Simulation summary

a rearranged OH-bearing amorphous SiO2 surface at an adsorbed HF coverage of 2.8 nm⁻² (1.45 nm² cell) was studied in HSE06//r2SCAN+rVV10 (remark: a rebuilt layer, which a real surface needn't reach; one patch of a glass that a learned potential made), where its valence-band maximum (VBM) of the upper half-slab on the absolute vacuum scale equals -9.50 eV and its E_LUMO − E_vac for the upper half of the slab equals -2.08 eV.
an unsupported 6-cation-layer (101) slab cleaved from ferroelectric o-HfO2 (Pca21) (polar axis c, with 1 × (OH⁻ added on the positive face and H⁺ added on the negative face) per 36 Å² cell) was studied in LDA on r2SCAN+rVV10 geometries (remark: not checked against measurements; sensitive to the arrangement of H), where its vacuum level offset ΔE_vac (positive polar face minus negative polar face) equals 0.07 eV.
Decohesion at a (111) layer of calcium atoms substituting for aluminum in Al in Fm-3m, cubic (3.63 Ca per nm² or 1 per 4 primitive cells of the plane, neutral cell, cut between atomic planes 2.30 Å apart) was studied in RPBE on rescaled r2SCAN geometries (remark: not checked against measurements), where its relaxed work of separation W_sep (both surfaces combined) equals 0.925 J m-2.
the metathesis reaction MoO2Cl2 + SiH2Cl2 → MoH(O)2Cl + SiHCl3 in the gas phase was studied in transition-state theory with Eckart tunneling on r2SCAN-D4//ωB97X-D3(BJ) (remark: not checked against measurements), where its log10 rate constant (cm3 molecule-1 s-1, 100 °C, high-P limit) equals -29.0, its log10 rate constant (cm3 molecule-1 s-1, 200 °C, high-P limit) equals -26.1, its log10 rate constant (cm3 molecule-1 s-1, 300 °C, high-P limit) equals -24.1 and its log10 rate constant (cm3 molecule-1 s-1, 400 °C, high-P limit) equals -22.8.
the first intermediate in the aqueous cleavage of the Ge-Ge bond of Ge(GeH3)F2-GeH3 (a cluster model of germanium) by F⁻ (3 further explicit waters, etchant at 1 mol/L, associative path; at this point: adduct) was studied in B3LYP-D4/C-PCM, where its distance between the central Ge and the leaving Ge equals 2.448 Å.
An O atom (bonded to 2 In and 2 Ga; 3.92 Å from the defect) at an O vacancy (charge 0; the missing O was bonded to 1 In, 1 Ga and 1 Zn; nearest metals Zn at 1.5 Å, Ga at 1.6 Å, In at 2.5 Å, Ga at 3.1 Å and Ga at 3.1 Å) in amorphous In-Ga-Zn oxide (In:Ga:Zn = 1:3:2) was studied in r2SCAN (remark: such values missed their lab check; a learned potential made the glass; the sign means little, as η is near 1), where its nuclear quadrupole coupling constant C_Q of ¹⁷O equals 3.41 MHz and its η_Q equals 0.94.
Within r2SCAN + defect scattering theory, Zr on Al's site in ZrAl in Cmcm (remark: not checked against measurements) is found to have an average residual resistivity per at.% over crystal directions, dilute limit of 39.2 μΩ cm per at.%, an a-axis residual resistivity per atomic percent in the dilute limit of 15.9 μΩ cm per at.%, a b-axis residual resistivity per atomic percent in the dilute limit of 53.3 μΩ cm per at.% and a dilute-limit defect resistivity per at.% for current along c of 48.3 μΩ cm per at.%.
SiH4 at the β-Si3N4(0001) surface with F and NH densities of 6.0 and 6.0 per nm² (coverage 0.67 per nm², intact) was studied in r2SCAN+rVV10, where its q_ads (Bader, net) equals 0.03 e and its adsorption-induced vacuum level shift equals -0.08 eV.
the gas-phase dissociation ZrCl2(NEtMe)⁻ → ZrCl(NEtMe) + Cl⁻ was studied in ωB97M-V//ωB97X-D3(BJ) (remark: not checked against measurements; a ground state's spin is unsure), where its energy change on dissociation at 0 K equals 2.69 eV.
the third transition state in the aqueous oxidation of the Si-Sb bond of SiH2(OH)-SbH2 (a cluster model of antimony-doped silicon) by H2O2 (3 further explicit waters, etchant at 1 mol/L, multistep oxidation; at this point: Sb-O forms, O-O breaks and H transfer) was studied in ωB97M-V/SMD//B3LYP-D4, where its IAO atomic charge at the Si centre equals 1.38 e and its q_IAO(leaving Sb) equals -0.43 e.
the MoO2⁺ + OH + 2e⁻ channel in electron ionization of gas-phase MoO2(OH) was studied in PBE0-D3(BJ)//ωB97X-D3(BJ) (remark: not checked against measurements), where its thermochemical reaction threshold ΔE(0 K) equals 13.45 eV.
the reaction MoF2* + H* → MoF* + HF* on Si-terminated Mo3Si(110) was studied in rev-vdW-DF2 (remark: the saddle is only one stage's, and another may be higher; DFT didn't follow the whole path), where its Mo-F separation at the saddle point for the dissociating bond equals 2.16 Å, its length of the forming F-H bond in the transition state equals 1.22 Å, its modulus of the imaginary harmonic frequency of the transition structure on a rigid slab equals 1040 cm-1, its net adsorbate charge at the transition state from Bader analysis equals -0.09 e and its ZPE correction to E_a,fwd equals -0.08 eV.
gaseous WFCl2 (name: dichlorofluorotungsten) was studied in ωB97X-D3(BJ), where its Hirshfeld charge of the tungsten atom equals 0.51 e, its Hirshfeld charge of the fluorine atom equals -0.21 e, its Hirshfeld charge per Cl atom equals -0.15 e, its Hirshfeld spin density on W equals 2.67, its Hirshfeld spin density on F equals 0.09 and its Hirshfeld spin population on each Cl atom equals 0.12.
gaseous Ge(OH)3 (name: trihydroxogermanium) was studied in ωB97M-V//ωB97X-D3(BJ), where its O 2p character of the excess-electron orbital in the relaxed anion equals 35 %, its Ge 4s character of the excess-electron orbital in the relaxed anion equals 29 %, its Ge 4p character of the excess-electron orbital in the relaxed anion equals 27 %, its H 1s character of the excess-electron orbital in the relaxed anion equals 5 % and its rms radius of the added electron's orbital at the anion equilibrium geometry equals 1.8 Å.
Within HSE06, a Ca-on-C substitution in 4H-SiC in P6_3mc, hexagonal (on the 2b site with 4 Si neighbours at a mean 1.88 Å) is found to have a nearest-neighbor Ca-Si distance (charge state +1) of 2.41 Å, a Δr(Ca) from the lattice site, q = +1 of 0.95 Å, a nearest-neighbor Ca-C distance (charge state 0) of 2.21 Å, a Δr(Ca) from the lattice site, q = 0 of 1.50 Å, a nearest-neighbor Ca-C distance (charge state -1) of 2.40 Å and a Δr(Ca) from the lattice site, q = -1 of 0.88 Å.
the gas-phase reaction Ir(allyl)(C2H4)2 + NH3 → Ir(NH2)(C2H4)2 + propene was studied in transition-state theory on CCSD(T)//PBE0-D3(BJ) (remark: not checked against measurements; the barrier from the reactants' complex may be much higher), where its base-10 logarithm of the per-molecule reaction rate in s⁻¹ at 200 °C and p(co-reactant) = 100 Pa equals -11.9, its base-10 logarithm of the per-molecule reaction rate in s⁻¹ at 300 °C and p(co-reactant) = 100 Pa equals -9.5 and its base-10 logarithm of the per-molecule reaction rate in s⁻¹ at 400 °C and p(co-reactant) = 100 Pa equals -7.8.
polar orthorhombic (Pca21) Hf0.5Zr0.5O2 with Ti on 9.38% of the cation sites (stress-free, one quasi-random Zr15Hf14Ti3O64 cell, single domain, axis 1 the long one and 3 along the polarization as counted from fluorite) was studied in PBEsol (remark: not checked against measurements), where its elastic constant C11 equals 274 GPa, its elastic constant C22 equals 358 GPa, its elastic constant C33 equals 350 GPa, its elastic constant C23 equals 104 GPa, its elastic constant C13 equals 63 GPa and its elastic constant C12 equals 95 GPa.
Within r2SCAN on r2SCAN+rVV10 geometries, a surface O atom (bonded to 3 Ru, and to Ta of the adsorbate; 0.1 Å above the adsorbate-free surface's top heavy atom) beside intact adsorbed TaCl5 on Ru(0001) surface with a 1/4 ML p(2×2) oxygen adlayer in hcp hollow sites (coverage 0.99 per nm²) is found to have a Bader charge on O in the ground state of -1.03 e and a Bader charge of O with the core hole (hole charge included) of -0.73 e.
Within RPBE on rescaled r2SCAN geometries, a freestanding NW (wire axis ∥ [110], D = 0.44 nm) of Rh in Fm-3m, cubic (3 atoms per repeat) (remark: this method missed its lab check on elements' work functions; the relaxation wasn't fully converged) is found to have a WF of 4.21 eV.
the gas-phase ligand exchange Ru(EtCp)2 + AlH3 → RuH(EtCp) + AlH2(EtCp) was studied in transition-state theory with Eckart tunneling on ωB97M-V//ωB97X-D3(BJ) (remark: not checked against measurements; in ωB97M-V at 300 °C it's limited by the products' separation, so only an upper bound), where its log10 rate constant (cm3 molecule-1 s-1, 100 °C, high-P limit) equals -44.3, its log10 rate constant (cm3 molecule-1 s-1, 200 °C, high-P limit) equals -36.0, its log10 rate constant (cm3 molecule-1 s-1, 300 °C, high-P limit) equals -30.7 and its log10 rate constant (cm3 molecule-1 s-1, 400 °C, high-P limit) equals -26.9.
the reaction N2H4* → 2 NH2* on Mo(110) precovered with 2.3 (Cp) per nm² (1.75 nm² cell) was studied in r2SCAN+rVV10//rev-vdW-DF2 (remark: the same calculation in rev-vdW-DF2 missed its lab check on clean surfaces' barriers), where its E_a from the adsorbed reactant equals 0.30 eV and its transition-state energy relative to the separately adsorbed products equals 3.33 eV.
the gas-phase reaction Zn(vinyl)Cl → ZnCl + vinyl was studied in a collision-limit estimate on r2SCAN-D4//PBE0-D3(BJ) (remark: not checked against measurements), where its upper bound on log10(k∞/s⁻¹) at 200 °C equals -16.9, its upper bound on log10(k∞/s⁻¹) at 300 °C equals -10.8 and its upper bound on log10(k∞/s⁻¹) at 400 °C equals -6.5.
B bound to the Al vacancy in AlCo in Pm-3m, cubic (B next to 8 Co and 6 Al) was studied in r2SCAN (remark: run without spin, though r2SCAN would give the crystal moments), where its shortest B-Co interatomic distance equals 2.33 Å, its shortest B-Al interatomic distance equals 2.83 Å and its distance from B to the nearest ideal Al lattice site (vacant) equals 0.00 Å.
Within DD-r2SCAN, a complex of a P-on-N substitution and a N vacancy in GaN (in its lowest form at each charge) (remark: not checked against measurements) is found to have a lowest eigenvalue of the elastic dipole tensor in charge state 0 (positive for lattice expansion) of 10.1 eV, a median of the three elastic dipole tensor eigenvalues for the defect with charge 0 (positive when the crystal tends to expand) of 11.7 eV and a maximum eigenvalue of the elastic dipole tensor P_ij for q = 0 (positive = expansive) of 24.1 eV.
Within HISS, an O vacancy near the interface of Al2O3 on Al0.25Ga0.75N(0001) (1.7 Å into the amorphous Al2O3 from interface 2, the N face, (000-1), of Al0.25Ga0.75N against Al2O3, at a site bonded to 3 Al) (remark: one site in one model; a metastable level in HSE06; a lower structure may be missing; the same calculation in HSE06 missed its lab check) is found to have an ε(+2/+1) − E_VBM, Al0.25Ga0.75N of 3.38 eV.
Within LDA, wz-GaN with a cation-site In concentration of 33.3% ((0001) film at -3% biaxial strain, one quasi-random Ga32In16N48 cell) (remark: not checked against measurements) is found to have a longitudinal bulk acoustic wave velocity along the c axis, open circuit of 7.60 km/s.
The initial uptake of MoCl5 after the inhibitor butyl(dimethylamino)dimethylsilane (100 Pa; a layer with a one-molecule gap in each cell wherever it stays) on bare W(110) vs. amorphous Si3N4 (4.3 nm⁻² NH2, 4.3 nm⁻² NH) (precursor at 10 Pa) was studied in transition-state theory on rev-vdW-DF2//r2SCAN+rVV10 (no better than guessing on published processes) (remark: this method missed its lab check on sticking probabilities; first steps on ideal surfaces, not a film's selectivity; one patch of a glass that a learned potential made; the slab has a lower form; this approach missed its lab check on selectivity; uptake on Si3N4 may be too high; uptake on W(110) is rough), where its lg of the substrate-to-substrate uptake rate ratio, W(110) divided by Si3N4, T = 250 °C equals 0.0 and its lg of the substrate-to-substrate uptake rate ratio, W(110) divided by Si3N4, T = 400 °C equals 0.5.
a 6-atom Mo cluster on monolayer MoSe2 (lowest form found, unreacted with the surface) was studied in PBEsol (remark: the same calculation in r2SCAN+rVV10 missed its lab check; rests on an intact structure that is metastable against reacting with the surface), where its cluster binding energy per atom vs. separated adatoms on the surface (positive = bound) equals 3.19 eV, its detachment energy of one atom to an isolated adatom equals 4.58 eV, its formation energy per atom with respect to bulk metal equals 2.66 eV, its cohesive energy per atom of the adsorbed cluster, including its bonding to the surface, vs. free atoms (positive = bound) equals 4.46 eV, its E_4 + E_2 − E_N (adsorbed clusters, N the total number of atoms) equals 4.99 eV and its E_3 + E_3 − E_N (adsorbed clusters, N the total number of atoms) equals 5.83 eV.
CHCHCHCHCH adsorbed on the (111) facet of CoSi2 with Si as the terminating layer was studied in RPBE//rev-vdW-DF2 (remark: the same calculation in rev-vdW-DF2 missed its lab check), where its formation energy with CH4(g) and H2(g) as reference states equals 6.99 eV.
Within r2SCAN + transition-state theory with a kT/h prefactor, a-HfO2/a-InGa3Zn2O8 interface with a nearby oxygen vacancy (2.6 Å into the amorphous InGa3Zn2O8 from interface 2, total charge +1, reaction: H in the O vacancy → the vacancy + H on a nearby anion) (remark: one path at one site in one model; the products have a lower arrangement; not checked against measurements) is found to have a zero-point-corrected log10 of the reverse reaction rate in s⁻¹ at 125 °C of 10.9 and a zero-point-corrected log10 of the reverse reaction rate in s⁻¹ at 400 °C of 11.9.
Within scalar-relativistic LDA, an isolated neutral Li–Te atom pair (lowest electronic state found, head-on collision, by centre-of-mass energy) (remark: not checked against measurements) is found to have a classical turning point at 1 eV of 1.654 Å, a classical turning point at 3 eV of 1.536 Å, a classical turning point at 10 eV of 1.306 Å, a classical turning point at 30 eV of 1.033 Å, a classical turning point at 100 eV of 0.761 Å and a classical turning point at 300 eV of 0.539 Å.
the gas-phase ion-pair formation e⁻ + SnMe3(OiPr) → SnMe2(OiPr)⁺ + CH3⁻ + e⁻ was studied in ωB97M-V//ωB97X-D3(BJ) (remark: not checked against measurements), where its thermochemical reaction threshold ΔE(0 K) equals 9.29 eV.